According to rev-vdW-DF2, SiH3N(CH3)2 on Ni/Si-terminated NiSi(111) with 1.7 preadsorbed CH2CHCH2 per nm² (slab cell with a surface area of 1.16 nm²) (remark: this method missed its lab check on clean surfaces; an adsorbed state may be short-lived; it may split as it lands; it binds differently on the clean surface) has a shift in adsorption energy vs. the clean surface (positive if weaker) of 0.29 eV.
According to HSE06-D3//r²SCAN+rVV10, acetic acid adsorbed on fluorinated anatase TiO2(101), with 5.2 terminal F and 5.2 bridging F per nm² (not dissociated, surface concentration 0.86E14 cm-2) (remark: not checked against measurements) has an Ead (negative values indicate attraction to the surface) of -0.57 eV.
At the r²SCAN+rVV10//rev-vdW-DF2 level, Mo(C6H6) adsorbed on Mo(110) with an O precoverage of 10.7 nm⁻² (slab cell with a surface area of 1.12 nm²) (remark: the same calculation in rev-vdW-DF2 missed its lab check on clean surfaces; the layer has a lower arrangement that the search missed) shows a formation energy relative to Mo(s), CH4(g) and H2(g) of 6.37 eV.
At the HSE06 on r²SCAN+rVV10 geometries level, (La,Ce):ZrO2, tetragonal P42/nmc, 12.5% La plus 6.25% Ce cation-site substitution with compensating vacancies on 3.12% of O sites (fully relaxed, single Zr26La4Ce2O62 SQS) (remark: the same calculation in r2SCAN+rVV10 missed its lab check; the polar phase is strongly distorted; the tetragonal cell is distorted, and is tetragonal only on average) shows an energy above the polar orthorhombic phase (Pca2_1) of -17.4 meV per formula unit.
According to r²SCAN on r²SCAN+rVV10 geometries, a Cl atom (bonded to Ti) of intact adsorbed TiCl4 on bare monoclinic HfO2(-111) (coverage 0.76 per nm²) has a ground-state QTAIM charge of Cl of -0.50 e, a final-state Bader charge of Cl, including the core-hole charge of 0.12 e and a Bader electron gain ΔN of the adsorbate in response to core ionization (overestimates the transferred charge) of 0.25.
According to DFT (LDA), the Ruddlesden-Popper phase Ba2TiO4 ((001) epilayer with 0% biaxial strain, sp. gr. I4/mmm) (remark: not checked against measurements) has a calculated Eg of 1.7 eV.
According to DFT-HSE06, a substitutional Be impurity at the Ta site (Be_Ta) in B-tantalum pentoxide (space group C2/c, No. 15) (remark: the host's gap is unsure) has a (+3/+2) charge transition level above the VBM of 1.04 eV and a (+3/+2) charge transition level below the CBM of 3.72 eV.
At the harmonic transition-state theory on RPBE//rev-vdW-DF2 level, the reaction Ru(tmm)* + O* → Ru* + CH2C(CH2)CH2O* on Ru(10-15) (tmm: trimethylenemethane) (remark: only an estimate, as no saddle converged) shows a base-10 logarithm of the per-site forward rate constant in s⁻¹ at 200 °C and unit coverages of -13.5, a base-10 logarithm of the per-site forward rate constant in s⁻¹ at 300 °C and unit coverages of -8.9, a base-10 logarithm of the per-site forward rate constant in s⁻¹ at 400 °C and unit coverages of -5.7 and a log10 of the reverse rate constant in s⁻¹ at 300 °C, per site at unit coverages of 2.0.
At the DFT-r2SCAN level, Sb_Ga at the (0001) I1 stacking fault in hexagonal gallium nitride (space group P63mc, No. 186) (charge state 0) shows a Bader charge of Sb at the site nearest the fault plane of 1.55 e, a d_min(Sb–X) at the site nearest the fault plane, X = any neighboring atom of 2.101 angstrom, a Bader charge of Sb far from the fault of 1.59 e, a nearest-neighbor distance of Sb far from the fault of 2.131 angstrom and a relaxation volume at a bulk-like site far from the fault plane of 11.7 Å³.
At the r²SCAN+rVV10 level, polar orthorhombic HfO2 whose cation sites are 3.12% Y and 3.12% Gd, with 1.56% of the O sites vacant to compensate (zero stress, single Hf30YGdO63 SQS, single domain, axis 1 ∥ long axis, axis 3 ∥ P (fluorite reference)) (remark: not checked against measurements) shows a stiffness matrix element C44 of 92 GPa, a stiffness matrix element C55 of 87 GPa and a stiffness matrix element C66 of 125 GPa.
At the rev-vdW-DF2 level, the reaction Pt(CH3)2(cod)(g) + SiH3N(CH3)2(g) → PtSi(s) + CH3NCH2(g) + 5 C2H2(g) + 6 H2(g) (cod: 1,5-cyclooctadiene) (remark: this method missed its lab check, putting depositions too far uphill) shows an electronic contribution to the reaction energy of 12.58 eV, a Gibbs free energy of reaction at 200 °C and 1 bar partial pressure of each gas of 4.19 eV, a Gibbs free energy of reaction at 300 °C and 1 bar partial pressure of each gas of 2.75 eV and a Gibbs free energy of reaction at 400 °C and 1 bar partial pressure of each gas of 1.29 eV.
At the DFT-r2SCAN level, lanthanum-doped zinc blende Al0.83Sc0.17N, 16.7 at.% on the cation sublattice (fully relaxed, single Al32Sc8La8N48 SQS) (remark: not checked against measurements) shows an energy difference from the wurtzite phase, E − E_wurtzite of 69.3 meV per formula unit.
According to DFT-r2SCAN, barium-doped tetragonal Hf0.5Zr0.5O2 (space group P42/nmc) with Ba on 6.25% of its cation sites and compensating vacancies on 3.12% of its O sites (in-plane lattice fixed to the polar phase's (111) plane at +2% biaxial strain, most stable orientation of this phase, one Hf15Zr15Ba2O62 special quasirandom structure) (remark: the same calculation in r2SCAN+rVV10 missed its lab check; the tetragonal cell is distorted, and is tetragonal only on average) has a mean static relative permittivity at constant strain of 44.6, a static εzz at fixed strain, z along the film normal and the fourfold axis at about 55° to z of 30.7, a smallest principal static relative permittivity, strain-clamped of 25.3, a middle eigenvalue of the static dielectric tensor at fixed strain of 29.1 and a largest principal static dielectric constant at fixed strain of 79.3.
According to ωB97M-V//ωB97X-D3(BJ), gaseous Co(acac)2 (name: bis(acetylacetonato)cobalt) (remark: not checked against measurements) has a first adiabatic ionization energy of 7.75 eV.
At the harmonic transition-state theory on r²SCAN+rVV10//rev-vdW-DF2 level, the dissociation step *Al(CH2CHCH2)(CH3)2 → *Al(CH2CHCH2)(CH3) + *CH3 on the (110) facet of CoAl terminated by both Al and Co (remark: the same calculation in rev-vdW-DF2 missed its lab check on barriers; the path may not begin at the reactant's pose; the slab's lower magnetic state isn't used) shows a log10 of the reverse rate constant in s⁻¹ at 300 °C, per site at unit coverages of 4.5 and a common logarithm of the reaction probability per molecule striking the surface from the gas at 300 °C of 0.0.
According to r²SCAN-D4/SMD//B3LYP-D4 with no outer waters, the aqueous conversion of [Mn(C3H2O4)(H2O)4] (octahedral, sextet, ligand bound by 2 carboxyl O) to [Mn(C3H2O4)(H2O)3] (trigonal bipyramidal, sextet, ligand bound by 2 carboxyl O) (balanced by liquid water; ligand, in any protonation state: malonate) (remark: not checked against measurements) has a ΔG°(25 °C) of 8.0 kJ mol⁻¹.
According to DLPNO-CCSD(T)/CBS//B3LYP-D4 plus ωB97M-V/SMD solvation with no outer waters, the complexation equilibrium [Y(HO2)2(H2O)5]⁺ + HO2⁻ ⇄ [Y(HO2)3(H2O)3] + 2 H2O in water (ligand, in any protonation state: peroxide) (remark: the same calculation in ωB97M-V/SMD missed its lab check; the method's mean absolute error on like measurements is 9.5 log units) has a common logarithm of the equilibrium binding constant at 25 °C of 13.6.
According to rev-vdW-DF2//r²SCAN+rVV10, the reaction SiHCl3(g) → SiHCl2* + Cl* (dissociative adsorption; SiHCl2 goes to the P atom and Cl to the Si atom) at the two atoms of one dimer (bare Si and bare P) on otherwise H-passivated Si(001)-2×1 surface (in-plane supercell area 2.36 nm²) (remark: not checked against measurements) has an adsorption energy before reaction (negative if bound) of -0.37 eV and a reaction energy ΔE, separated reactants → product of -0.73 eV.
According to ωB97M-V//ωB97X-D3(BJ), gaseous BEt2 (name: diethylboron) has an E(cation, optimized) − E(cation, neutral geometry) of -1.24 eV and an E(anion//anion) − E(anion//neutral) of -0.17 eV.
According to r²SCAN+rVV10, a free-standing (112) slab of tetragonal (P42/nmc) Hf0.5Zr0.5O2 with 16 cation layers (orientation given in the axes of a 3.6 × 3.6 × 5.2 Å cell, Hf planes alternating with Zr planes, both faces clean) (remark: the same calculation in HSE06 missed its lab check; it may have no barrier to the lower form; only metastable; the k-mesh can miss a band edge) has an ionisation energy from the bulk band edge (mean of both faces) of 7.26 eV.
According to DFT-r2SCAN, polar orthorhombic (Pca21) Hf0.5Zr0.5O2 with Sc on 12.5% of the cation sites and compensating vacancies on 3.12% of the O sites ((001) thin film under -2% biaxial strain, one quasirandom Hf14Zr14Sc4O62 supercell) (remark: not checked against measurements; the polar phase is strongly distorted) has a calculated Eg (counting any defect levels) of 4.2 eV.
According to DD-RSH-CAM, a substitutional H impurity at the O site (H_O) in alpha-quartz germanium dioxide (remark: a charge may not be stable; the host's gap may be too wide; this method missed its lab check) has a (+1/0) charge transition level above the VBM of 6.51 eV, a (+1/0) charge transition level below the CBM of 2.15 eV, a (0/-1) charge transition level above the VBM of 6.65 eV and a (0/-1) charge transition level below the CBM of 2.00 eV.
According to HISS, the O-site Cl dopant in a-Ga2O3 (O site, originally CN = 3 with r(O–Ga) = 1.86, 1.86, 1.91 Å, EC − EF = 0, w.r.t. ½Cl2 and ½O2) (remark: a learned potential made the glass; not checked against measurements; one site in one model; the ion has left its site, so it's more like an interstitial near a neutral vacancy; includes a lasting rearrangement of the glass) has a formation energy in charge state -1 of 3.88 eV.
At the PBE0-D3(BJ)/SMD//B3LYP-D4 level, the aqueous reaction of the OH⁻ ion with Hf(OH)3-NHHf(OH)3 (a model cluster for the oxidised surface of hafnium nitride) that breaks the Hf–N bond (hydrolysis in 1 M etchant with 3 extra explicit solvent waters) (remark: this method missed its lab check; includes the metal's uptake of water; the metal may hold too few waters; forms with a further bridge, which can be much lower, were left out) shows a free energy of the pre-reaction complex with respect to the isolated reactants at 25 °C of -151.7 kJ mol⁻¹, a free energy barrier to Hf–N bond breaking measured from the isolated reactants at 25 °C of -110.2 kJ mol⁻¹ and a Gibbs free energy change from the separated reactants to the product complex at 25 °C of -180.4 kJ mol⁻¹.